Simulation summary

| crystal | space group | case | theory | remark | result |
|---|---|---|---|---|---|
| CaTiSiO5 | C2/c | Nb on Ti's site | r²SCAN with HSE06 band edges | further charges may be stable | emission FWHM at 300 K for hole capture in charge state 0 0.73 eV |
| huntite-type NdFe3(BO3)4(11-23) slab | - | outermost layer 2 O, subsurface B, half a plane of Fe, O, half a plane of O, Fe, half a plane of B, O, half a plane of O and O, from the bulk band edges | r²SCAN+U | 4f levels left out | ionization potential (IP) 7.09 eV |
| BaFe4InO7(001) slab | #4 | outermost layer O, subsurface Fe, O and Fe, from the bulk band edges | HSE06 | - | ionization potential (IP) 5.25 eV |
| Sc4RhPt2Zn(01-12) slab | #166 | outermost layer half a plane of RhZn, subsurface 2 Sc | r2SCAN | - | E_vac − EF 3.44 eV |
| SnS2O6F2 | #14 | - | HSE06 | - | calculated electronic band gap of a single layer 5.96 eV |
| AgIn2PSe2 | I-4m2 | Ag on In's site, in the growth that favours it most | r²SCAN+rVV10 with HSE06 band edges | further charges may be stable | E_form at the VBM (q = 0) 2.05 eV; E_form at the VBM (q = -1) 2.06 eV; E_form at the VBM (q = -2) 2.91 eV |
| Cu2ZnSnSeS3 | #1 | V_{Cu}, Wyckoff 1a (0.21, 0.74, 0.47), at the chemical potential limit that most favors the defect | r²SCAN with HSE06 band edges | - | E_form at the VBM (q = 0) 1.01 eV; E_form at the VBM (q = -1) 1.07 eV |
| Ag2BeGeSe4 | #82 | V_{Be}, in the growth limit that most favours this defect | r²SCAN with HSE06 band edges | further charges may be stable | formation energy (EF = Eg/2) 0.43 eV |